Calculated properties

[transition-state theory with Eckart tunneling on PBE0-D3(BJ)//ωB97X-D3(BJ)] the gas-phase protolysis TiI4 + HN(CH3)2 → Ti(N(CH3)2)I3 + HI (remark: the same calculation in ωB97M-V missed its lab check on rates): log10 k_HPL at 100 °C (k in cm³/molecule/s) = -16.2, log10 k_HPL at 200 °C (k in cm³/molecule/s) = -15.6, log10 k_HPL at 300 °C (k in cm³/molecule/s) = -15.2, log10 k_HPL at 400 °C (k in cm³/molecule/s) = -14.9
[transition-state theory with Eckart tunneling on ωB97M-V//ωB97X-D3(BJ)] gas-phase proton-transfer reaction WO₂Cl₂ + N₂H₄ → WO₂(NH₂NH)Cl + HCl (remark: this method missed its lab check on rates): log10 k_HPL at 100 °C (k in cm³/molecule/s) = -16.7, log10 k_HPL at 200 °C (k in cm³/molecule/s) = -16.2, log10 k_HPL at 300 °C (k in cm³/molecule/s) = -15.9, log10 k_HPL at 400 °C (k in cm³/molecule/s) = -15.7
[transition-state theory with Eckart tunneling on ωB97M-V//ωB97X-D3(BJ)] the gas-phase abstraction Ru(dmpd)2 + H → Ru(CH3C(CH2)CHC(CH2)CH2)(dmpd) + H2, dmpd: 2,4-dimethylpentadienyl (remark: not checked against measurements): log10 k_HPL at 100 °C (k in cm³/molecule/s) = -15.4, log10 k_HPL at 200 °C (k in cm³/molecule/s) = -14.4, log10 k_HPL at 300 °C (k in cm³/molecule/s) = -13.8, log10 k_HPL at 400 °C (k in cm³/molecule/s) = -13.3
[transition-state theory with Eckart tunneling on CCSD(T)//ωB97X-D3(BJ)] addition MoOCl₄(g) + SiH₂Cl₂(g) → Mo(SiH₂ClO)Cl₅(g) (remark: not checked against measurements; may be far slower at low pressure; its basis overbinds saddles with such heavy atoms, so the barrier is probably too low): log10 k_HPL at 100 °C (k in cm³/molecule/s) = -31.7, log10 k_HPL at 200 °C (k in cm³/molecule/s) = -28.2, log10 k_HPL at 300 °C (k in cm³/molecule/s) = -25.9, log10 k_HPL at 400 °C (k in cm³/molecule/s) = -24.3
[transition-state theory with Eckart tunneling on ωB97M-V//ωB97X-D3(BJ)] gas-phase proton-transfer reaction NbBr₅ + HCOOH → Nb(HCOO)Br₄ + HBr (remark: this method missed its lab check on rates): log10 k_HPL at 100 °C (k in cm³/molecule/s) = -14.1, log10 k_HPL at 200 °C (k in cm³/molecule/s) = -14.1, log10 k_HPL at 300 °C (k in cm³/molecule/s) = -14.1, log10 k_HPL at 400 °C (k in cm³/molecule/s) = -14.0
[transition-state theory with Eckart tunneling on r2SCAN-D4//ωB97X-D3(BJ)] silylation channel of the gas-phase BCl₃ + SiH₄ reaction leading to BCl₂SiH₃ + HCl (remark: not checked against measurements): log10 k_HPL at 100 °C (k in cm³/molecule/s) = -35.3, log10 k_HPL at 200 °C (k in cm³/molecule/s) = -30.5, log10 k_HPL at 300 °C (k in cm³/molecule/s) = -27.2, log10 k_HPL at 400 °C (k in cm³/molecule/s) = -24.9
[transition-state theory with Eckart tunneling on r2SCAN-D4//ωB97X-D3(BJ)] gas-phase ligand exchange MoH2Cp2 + Al(C2H5)3 → MoH(C2H5)Cp2 + AlH(C2H5)2 (remark: not checked against measurements): log10 k_HPL at 100 °C (k in cm³/molecule/s) = -35.3, log10 k_HPL at 200 °C (k in cm³/molecule/s) = -31.3, log10 k_HPL at 300 °C (k in cm³/molecule/s) = -28.6, log10 k_HPL at 400 °C (k in cm³/molecule/s) = -26.7
[transition-state theory with Eckart tunneling on ωB97M-V//ωB97X-D3(BJ)] gas-phase ligand exchange Rh(C2H4)2Cp + AlH3 → RhH(C2H4)2 + AlH2Cp (remark: not checked against measurements): log10 k_HPL at 100 °C (k in cm³/molecule/s) = -19.0, log10 k_HPL at 200 °C (k in cm³/molecule/s) = -17.0, log10 k_HPL at 300 °C (k in cm³/molecule/s) = -16.4, log10 k_HPL at 400 °C (k in cm³/molecule/s) = -16.0
[transition-state theory with Eckart tunneling on ωB97M-V//ωB97X-D3(BJ)] the gas-phase oxidative addition W(CO)5 + NH3 → WH(NH2)(CO)5 (remark: this method missed its lab check on rates; may be far slower at low pressure; the pair may be trapped as a complex): log10 k_HPL at 100 °C (k in cm³/molecule/s) = -23.9, log10 k_HPL at 200 °C (k in cm³/molecule/s) = -21.6, log10 k_HPL at 300 °C (k in cm³/molecule/s) = -20.0, log10 k_HPL at 400 °C (k in cm³/molecule/s) = -18.9
[transition-state theory with Eckart tunneling on r2SCAN-D4//ωB97X-D3(BJ)] homogeneous gas reaction Ga(CH₃)₃ + OH → Ga(CH₂)(CH₃)₂ + H₂O (abstraction route) (remark: in ωB97M-V at 300 °C it's limited by collisions, so only an upper bound; overstated, as the saddle lies below the reactants): log10 k_HPL at 100 °C (k in cm³/molecule/s) = -9.2, log10 k_HPL at 200 °C (k in cm³/molecule/s) = -9.2, log10 k_HPL at 300 °C (k in cm³/molecule/s) = -9.1, log10 k_HPL at 400 °C (k in cm³/molecule/s) = -9.1
[transition-state theory with Eckart tunneling on r2SCAN-D4//ωB97X-D3(BJ)] gas-phase reaction MoOCl4 + Si(OOH)(OSiH3)3 → Mo(OOSi(OSiH3)3)(OH)Cl4, second reactant: a molecular model of a hydroperoxide; surface modeled: silica (remark: not checked against measurements; another of the model's groups binds in the highest saddle, which may lie too low): log10 k_HPL at 100 °C (k in cm³/molecule/s) = -27.8, log10 k_HPL at 200 °C (k in cm³/molecule/s) = -25.7, log10 k_HPL at 300 °C (k in cm³/molecule/s) = -24.3, log10 k_HPL at 400 °C (k in cm³/molecule/s) = -23.3
[transition-state theory with Eckart tunneling on ωB97M-V//ωB97X-D3(BJ)] gas-phase proton-transfer reaction SiCl(CH₃)₃ + CH₃OH → Si(CH₃)₃(OCH₃) + HCl (remark: this method missed its lab check on rates): log10 k_HPL at 100 °C (k in cm³/molecule/s) = -27.7, log10 k_HPL at 200 °C (k in cm³/molecule/s) = -24.9, log10 k_HPL at 300 °C (k in cm³/molecule/s) = -23.1, log10 k_HPL at 400 °C (k in cm³/molecule/s) = -21.8
[transition-state theory with Eckart tunneling on PW6B95-D3(BJ)//ωB97X-D3(BJ)] the gas-phase reaction Mo(cyclo[CH2CHCHCHCHCHCH])(CO)2 + cyclo[NHSiH2NHSiH2] → MoH(cyclo[CH2CHCHCHCHCHCH])(cyclo[NSiH2NHSiH2])(CO)2, second reactant: a molecular model of a silazane ring of two Si; surface modeled: silicon nitride (remark: not checked against measurements; a structure keeps a stray imaginary mode): log10 k_HPL at 100 °C (k in cm³/molecule/s) = -16.5, log10 k_HPL at 200 °C (k in cm³/molecule/s) = -16.3, log10 k_HPL at 300 °C (k in cm³/molecule/s) = -16.1, log10 k_HPL at 400 °C (k in cm³/molecule/s) = -15.9
[transition-state theory with Eckart tunneling on PW6B95-D3(BJ)//ωB97X-D3(BJ)] homogeneous gas reaction WF₆ + SiCl₃ → WF₅ + SiCl₃F (abstraction route) (remark: not checked against measurements; strong spin-orbit coupling is left out): log10 k_HPL at 100 °C (k in cm³/molecule/s) = -13.8, log10 k_HPL at 200 °C (k in cm³/molecule/s) = -13.8, log10 k_HPL at 300 °C (k in cm³/molecule/s) = -13.9, log10 k_HPL at 400 °C (k in cm³/molecule/s) = -13.9
[transition-state theory with Eckart tunneling on r2SCAN-D4//ωB97X-D3(BJ)] gas-phase reaction Hf(N(CH3)2)3Cp + SiH(NH2)3 → HfH(N(CH3)2)2Cp + Si(NH2)3(N(CH3)2), second reactant: a molecular model of a hydride on nitride; surface modeled: silicon nitride (remark: not checked against measurements): log10 k_HPL at 100 °C (k in cm³/molecule/s) = -23.2, log10 k_HPL at 200 °C (k in cm³/molecule/s) = -22.1, log10 k_HPL at 300 °C (k in cm³/molecule/s) = -21.3, log10 k_HPL at 400 °C (k in cm³/molecule/s) = -20.8
[transition-state theory with Eckart tunneling on PW6B95-D3(BJ)//ωB97X-D3(BJ)] gas-phase reaction C6H5NH2 + SiH(NH2)3 → H2 + Si(NH2)3(NHC6H5), second reactant: a molecular model of a hydride on nitride; surface modeled: silicon nitride (remark: not checked against measurements): log10 k_HPL at 100 °C (k in cm³/molecule/s) = -35.2, log10 k_HPL at 200 °C (k in cm³/molecule/s) = -31.3, log10 k_HPL at 300 °C (k in cm³/molecule/s) = -28.7, log10 k_HPL at 400 °C (k in cm³/molecule/s) = -26.8
[transition-state theory with Eckart tunneling on PW6B95-D3(BJ)//ωB97X-D3(BJ)] RhCl(CO)₂ + CH₃CH(CH₃)OH → Rh(CH₃CH(CH₃)O)(CO)₂ + HCl (protonolysis, gas phase) (remark: the same calculation in ωB97M-V missed its lab check on rates): log10 k_HPL at 100 °C (k in cm³/molecule/s) = -20.6, log10 k_HPL at 200 °C (k in cm³/molecule/s) = -19.7, log10 k_HPL at 300 °C (k in cm³/molecule/s) = -19.0, log10 k_HPL at 400 °C (k in cm³/molecule/s) = -18.6
[transition-state theory with Eckart tunneling on CCSD(T)//ωB97X-D3(BJ)] gas-phase proton-transfer reaction Al(CH₃)₂Cl + HI → Al(CH₃)ClI + CH₄ (remark: the same calculation in ωB97M-V missed its lab check on rates; its basis overbinds saddles with such heavy atoms, so the barrier is probably too low): log10 k_HPL at 100 °C (k in cm³/molecule/s) = -16.1, log10 k_HPL at 200 °C (k in cm³/molecule/s) = -15.5, log10 k_HPL at 300 °C (k in cm³/molecule/s) = -15.1, log10 k_HPL at 400 °C (k in cm³/molecule/s) = -14.7
[transition-state theory with Eckart tunneling on ωB97M-V//ωB97X-D3(BJ)] gas-phase silylation MoHCp(CO)3 + SiH4 → Mo(SiH3)Cp(CO)3 + H2 (remark: not checked against measurements; part of the path wasn't followed, so the barrier may be higher): log10 k_HPL at 100 °C (k in cm³/molecule/s) = -40.0, log10 k_HPL at 200 °C (k in cm³/molecule/s) = -34.2, log10 k_HPL at 300 °C (k in cm³/molecule/s) = -30.4, log10 k_HPL at 400 °C (k in cm³/molecule/s) = -27.6
[transition-state theory with Eckart tunneling on PW6B95-D3(BJ)//ωB97X-D3(BJ)] gas-phase reaction between TiBr₄ and SiCl₂ yielding the insertion product Ti(SiBrCl₂)Br₃ (remark: the same calculation in ωB97M-V missed its lab check on rates; part of the path wasn't followed, so the barrier may be higher; may be far slower at low pressure): log10 k_HPL at 100 °C (k in cm³/molecule/s) = -16.1, log10 k_HPL at 200 °C (k in cm³/molecule/s) = -15.7, log10 k_HPL at 300 °C (k in cm³/molecule/s) = -15.5, log10 k_HPL at 400 °C (k in cm³/molecule/s) = -15.2
[transition-state theory with Eckart tunneling on ωB97M-V//ωB97X-D3(BJ)] gas-phase reaction SiCl(CH3)3 + Si(NH2)4 → Si(CH3)3(NHSi(NH2)3) + HCl, second reactant: a molecular model of an amino group; surface modeled: silicon nitride (remark: not checked against measurements): log10 k_HPL at 100 °C (k in cm³/molecule/s) = -25.7, log10 k_HPL at 200 °C (k in cm³/molecule/s) = -23.6, log10 k_HPL at 300 °C (k in cm³/molecule/s) = -22.1, log10 k_HPL at 400 °C (k in cm³/molecule/s) = -21.1
[transition-state theory with Eckart tunneling on PW6B95-D3(BJ)//ωB97X-D3(BJ)] gas-phase reaction Hf(N(CH3)2)3Cp + cyclo[CH2SiH2CH2SiH2] → Hf(CH2SiH2CH2SiH2N(CH3)2)(N(CH3)2)2Cp, second reactant: a molecular model of a carbosilane ring of two Si; surface modeled: a low-k organosilicate (remark: not checked against measurements; another of the model's groups binds in the highest saddle, which may lie too low): log10 k_HPL at 100 °C (k in cm³/molecule/s) = -23.0, log10 k_HPL at 200 °C (k in cm³/molecule/s) = -21.9, log10 k_HPL at 300 °C (k in cm³/molecule/s) = -21.1, log10 k_HPL at 400 °C (k in cm³/molecule/s) = -20.5
[transition-state theory with Eckart tunneling on r2SCAN-D4//ωB97X-D3(BJ)] silylation channel of the gas-phase MoOCl₃ + SiHCl₃ reaction leading to MoO(SiCl₃)Cl₂ + HCl (remark: not checked against measurements): log10 k_HPL at 100 °C (k in cm³/molecule/s) = -31.0, log10 k_HPL at 200 °C (k in cm³/molecule/s) = -27.7, log10 k_HPL at 300 °C (k in cm³/molecule/s) = -25.5, log10 k_HPL at 400 °C (k in cm³/molecule/s) = -23.9
[transition-state theory with Eckart tunneling on PW6B95-D3(BJ)//ωB97X-D3(BJ)] the gas-phase ligand exchange Ru(C2H5)Cp(CO)2 + AlCl3 → Ru(C2H5)Cl(CO)2 + AlCpCl2 (remark: not checked against measurements; in ωB97M-V at 300 °C it's limited by the products' separation, so only an upper bound): log10 k_HPL at 100 °C (k in cm³/molecule/s) = -27.1, log10 k_HPL at 200 °C (k in cm³/molecule/s) = -23.0, log10 k_HPL at 300 °C (k in cm³/molecule/s) = -20.3, log10 k_HPL at 400 °C (k in cm³/molecule/s) = -18.8
[transition-state theory with Eckart tunneling on PBE0-D3(BJ)//ωB97X-D3(BJ)] gas-phase reaction Al(CH3CH(CH3)O)(CH3)2 + HOSiH2OSiH2OH → Al(OSiH2OSiH2OH)(CH3CH(CH3)O)(CH3) + CH4, second reactant: a molecular model of a pair of neighbouring silanols; surface modeled: silica (remark: not checked against measurements; a proton relay through the neighboring OH wasn't searched, and can be far lower; overstated, as the saddle lies below the reactants): log10 k_HPL at 100 °C (k in cm³/molecule/s) = -9.7, log10 k_HPL at 200 °C (k in cm³/molecule/s) = -10.9, log10 k_HPL at 300 °C (k in cm³/molecule/s) = -12.1, log10 k_HPL at 400 °C (k in cm³/molecule/s) = -12.9
[transition-state theory with Eckart tunneling on ωB97M-V//ωB97X-D3(BJ)] silylation channel of the gas-phase BBr₃ + Si₂H₆ reaction leading to BBr₂SiH₃ + SiH₃Br (remark: not checked against measurements): log10 k_HPL at 100 °C (k in cm³/molecule/s) = -33.7, log10 k_HPL at 200 °C (k in cm³/molecule/s) = -29.8, log10 k_HPL at 300 °C (k in cm³/molecule/s) = -27.1, log10 k_HPL at 400 °C (k in cm³/molecule/s) = -25.3
[transition-state theory with Eckart tunneling on PW6B95-D3(BJ)//ωB97X-D3(BJ)] gas-phase reaction Hf(CH3O)3Cp + Si(OH)(CH3)(OSiH3)2 → Hf(OSi(CH3)(OSiH3)2)(CH3O)3 + CpH, second reactant: a molecular model of a silanol beside a methyl; surface modeled: a low-k organosilicate (remark: not checked against measurements; another of the model's groups binds in the highest saddle, which may lie too low): log10 k_HPL at 100 °C (k in cm³/molecule/s) = -21.8, log10 k_HPL at 200 °C (k in cm³/molecule/s) = -21.1, log10 k_HPL at 300 °C (k in cm³/molecule/s) = -20.6, log10 k_HPL at 400 °C (k in cm³/molecule/s) = -20.3
[transition-state theory with Eckart tunneling on PBE0-D3(BJ)//ωB97X-D3(BJ)] gas-phase reaction HfCpCl3 + cyclo[NHSiH2NHSiH2] → Hf(NHSiH2NHSiH2Cl)CpCl2, second reactant: a molecular model of a silazane ring of two Si; surface modeled: silicon nitride (remark: not checked against measurements; a structure keeps a stray imaginary mode; overstated, as the saddle lies below the reactants): log10 k_HPL at 100 °C (k in cm³/molecule/s) = -15.0, log10 k_HPL at 200 °C (k in cm³/molecule/s) = -15.4, log10 k_HPL at 300 °C (k in cm³/molecule/s) = -15.6, log10 k_HPL at 400 °C (k in cm³/molecule/s) = -15.7
[transition-state theory with Eckart tunneling on r2SCAN-D4//ωB97X-D3(BJ)] gas-phase reaction SiCl3(CH2CH2CH3) + Si(OOH)(OSiH3)3 → Si(OSiH3)3(OOSiCl2(CH2CH2CH3)) + HCl, second reactant: a molecular model of a hydroperoxide; surface modeled: silica (remark: not checked against measurements): log10 k_HPL at 100 °C (k in cm³/molecule/s) = -28.1, log10 k_HPL at 200 °C (k in cm³/molecule/s) = -25.9, log10 k_HPL at 300 °C (k in cm³/molecule/s) = -24.4, log10 k_HPL at 400 °C (k in cm³/molecule/s) = -23.4
[transition-state theory with Eckart tunneling on PBE0-D3(BJ)//ωB97X-D3(BJ)] the gas-phase ligand exchange Rh(CH2CHCH2)3 + SiH2Cl2 → RhH(CH2CHCH2)2 + SiHCl2CH2CHCH2 (remark: not checked against measurements; part of the path wasn't followed, so the barrier may be higher): log10 k_HPL at 100 °C (k in cm³/molecule/s) = -24.8, log10 k_HPL at 200 °C (k in cm³/molecule/s) = -22.8, log10 k_HPL at 300 °C (k in cm³/molecule/s) = -21.5, log10 k_HPL at 400 °C (k in cm³/molecule/s) = -20.6
[transition-state theory with Eckart tunneling on CCSD(T)//ωB97X-D3(BJ) (ωB97X-V for some structures)] silylation channel of the gas-phase MoCl₄ + SiH₂Cl₂ reaction leading to Mo(SiHCl₂)Cl₃ + HCl (remark: not checked against measurements; its basis overbinds saddles with such heavy atoms, so the barrier is probably too low): log10 k_HPL at 100 °C (k in cm³/molecule/s) = -34.0, log10 k_HPL at 200 °C (k in cm³/molecule/s) = -29.8, log10 k_HPL at 300 °C (k in cm³/molecule/s) = -27.0, log10 k_HPL at 400 °C (k in cm³/molecule/s) = -25.0
[transition-state theory with Eckart tunneling on ωB97M-V//ωB97X-D3(BJ)] gas-phase abstraction Cu(iPr-amd) + CH3 → Cu(CH3CH(CH3)NC(CH2)NCH(CH3)CH3) + CH4, iPr-amd: N,N'-diisopropylacetamidinate (remark: not checked against measurements): log10 k_HPL at 100 °C (k in cm³/molecule/s) = -18.7, log10 k_HPL at 200 °C (k in cm³/molecule/s) = -17.8, log10 k_HPL at 300 °C (k in cm³/molecule/s) = -17.1, log10 k_HPL at 400 °C (k in cm³/molecule/s) = -16.6